Calculated properties

Sn<sub>2</sub>NiF<sub>6</sub> (P-3) by HSE06 => computed VBM–CBM gap 4.6 eV